chalcopyrite AgAlS2 in I-42d, V_Ag^0, 40-atom supercell by r2SCAN → mean outward shift of the defect site's first shell of neighbours -0.118 Å, largest shift of a host atom 0.132 Å
FeCoPtNi in I-4m2, V_Co^0, 32 atoms per supercell, pure elements as reference by SevenNet-l3i5 (machine-learned potential) → formation energy 0.57 eV
D022 VAl3 in I4/mmm, Zr substituting for Al (site 2 of 2), 6.67% Zr by SCAN+rVV10 → density of states within about 0.4 eV of the Fermi level 0.372 states/eV per atom
Mo2Se3Te in Pm, ultrathin sheet, layer number N = 1 by rVV10 (remark: doubtful) → ionization potential 5.25 eV
Sn3S2Se4, ultrathin sheet by LDA → electron affinity 5.47 eV
Ti5Al2C3 MAX phase, Pd_Al, 1/8 substitution by optPBE-vdW (remark: doubtful: it includes the strain energy of another functional's geometry) → substitution energy 0.38 eV
Co4ZnGa3 in P4/mmm, (110) slab, 4.0-Å-thick slab by PBEsol → density of states within about 0.2 eV of the Fermi level 1.280 states/eV per atom, spin polarisation near the Fermi level -64.80 %, largest spin moment on one atom 1.351 μB
kingstonite (Rh3S4) in C2/m, neutral Rh vacancy (site 2 of 4), 42-atom cell by mTASK → density of states within about 0.4 eV of the Fermi level 0.320 states/eV per atom